monoclinic ordered In0.375Ga0.5Al0.125Sb (Pm, no. 6) by PBE → volume 32.4 Å³/atom
monoclinic scandium gallium oxide (ScGaO3) (Cm, no. 8), biaxial ε∥ = -1.6%, (010) plane by CHGNet 0.3.0 (machine-learned potential) → volume 11.4 Å³/atom
Al4NP2As (R3m) by GFN1-xTB (tight binding) → elastic constant C44 25.93 GPa
orthorhombic Fe-Co-Pt-Ni compound FeCoPtNi (Pmmm, no. 47), [001]–[010] shear strain: +1.8% by revPBE → density of states within about 0.2 eV of the Fermi level 0.747 states/eV per atom, spin polarisation near the Fermi level -56.96 %, largest spin moment on one atom 3.015 μB, energy relative to the unstrained cell 1.544 meV/atom, shear stress 2.058 GPa
trigonal ordered ScIn0.5Ga0.5O3 (P-3m1, no. 164) by LDA → hole mass (harmonic mean over directions) 0.701 m_e
monoclinic lead cadmium selenide (PbCdSe2) (Cm, no. 8) by HSE06@PBE → calculated band gap 0.37 eV
trigonal tantalum hafnium nitride (TaHfN) (P31m, no. 157) by r²SCAN → density of states within about 0.2 eV of the Fermi level 0.333 states/eV per atom
HfNbN2 (P4/mmm) by PBEsol → lowest optical phonon at the zone centre (negative if imaginary) 114.2 cm⁻¹
monoclinic manganese lead oxide (Mn4PbO8) (C2/m, no. 12) by PBE+U → largest spin moment on one atom 4.340 μB
rhombohedral yttrium scandium aluminum antimonide (YSc2Al2Sb5) (R3m, no. 160) by PBE → density of states within about 0.2 eV of the Fermi level 0.411 states/eV per atom
BaCaAl7Ga (P2) by PBE → density of states within about 0.2 eV of the Fermi level 0.251 states/eV per atom
tetragonal La-Mn-Ga compound LaMnGa2 (P4/mmm, no. 123), biaxial ε∥ = +1.2%, (001) plane by MACE-MPA-0 (machine-learned potential) → volume 20.4 Å³/atom
tetragonal barium titanium tantalum oxide (Ba2TiTaO6) (P4/mmm, no. 123) by PBE → bulk modulus 158 GPa
rhombohedral ordered InAs0.8Sb0.2 (R3m, no. 160) by PBEsol → energy of formation -0.15 eV/atom
Au5Cu3Sn8 (C2/m), +1.5% biaxial strain in the (001) plane by PBE → density of states within about 0.4 eV of the Fermi level 0.372 states/eV per atom, energy relative to the unstrained cell 3.007 meV/atom, mean in-plane stress, positive in tension 1.369 GPa
HgZnTe2 (P-4m2), -3% biaxial strain in the (110) plane by Stillinger-Weber (force field) → lowest optical phonon at the zone centre (negative if imaginary) 65.53 cm⁻¹
cubic germanium(IV) nitride (Ge3N4) (I-43d, no. 220) by PBEsol → volume 11.5 Å³/atom
trigonal ZrHf2SSe5 (P3m1, no. 156), (0001) in-plane biaxial strain of +1.6%, no out-of-plane cell relaxation by PBE+D3(BJ) (remark: without LO-TO splitting) → top optical phonon 302 cm-1
tetragonal lanthanum yttrium nitride (LaYN2) (P4/mmm, no. 123) by AM05 (remark: doubtful: differences from other cells or methods may come from unequal k-meshes, smearings or other settings; without LO-TO splitting) → top optical phonon 379 cm-1
tetragonal GeSn2N4 (I-42d, no. 122), pressurized to 16 GPa by PBE → volume 11.9 Å³/atom
orthorhombic ordered Zn0.5Hg0.5S0.5Se0.5 (Pmm2, no. 25), biaxial ε∥ = -3%, (001) plane by PBEsol → calculated band gap 0.00 eV
tetragonal barium hafnium lead oxide (Ba2HfPbO6) (P4/mmm, no. 123), (001) in-plane biaxial strain of +3%, no out-of-plane cell relaxation by PBE (remark: without LO-TO splitting) → top optical phonon 615 cm-1
rhombohedral tantalum tungsten carbide (TaWC2) (R-3m, no. 166) by r²SCAN (remark: doubtful: it includes the strain energy of another functional's geometry) → energy of formation -0.24 eV/atom
NaCl-type lanthanum monophosphide, biaxial ε∥ = +3%, (001) plane by PBE+D3(BJ) → energy relative to the unstrained cell 27.46 meV/atom, mean in-plane stress, positive in tension 5.045 GPa